{"compound": "amorphous InGaZnO4 (cooled at 270 K/ps)", "system": "O atom (bonded to 2 In, 1 Ga and 1 Zn; to 2 In and 1 Ga without the defect; 3.28 Å from the defect) at an O vacancy holding two H (charge +2; as one H on metal and a hydroxyl; the missing O was bonded to 3 Zn; nearest metals Zn at 1.8 Å, Zn at 2.2 Å, Zn at 2.5 Å, Zn at 3.2 Å and In at 3.7 Å)", "method": "r2SCAN meta-GGA", "remark": "such values missed their lab check; a learned potential made the glass", "¹⁷O quadrupolar coupling constant C_Q [MHz]": 3.07, "electric-field-gradient (EFG) asymmetry η": 0.80}